Simulation summary

Task: estimate the ωB97M-V/SMD//B3LYP-D4 with no outer waters result for [Fe(NO3)(OH)(H2O)4] (solvent: water) (octahedral, quintet, ligand bound by 1 O; ligand, in any protonation state: nitrate).
Answer: Wiberg bond order of the Fe–O bond to the ligand 0.12, Fe–OH Wiberg bond index 0.38, WBI_min(Fe–OH2) 0.12 and maximum iron–water bond order (Wiberg) 0.14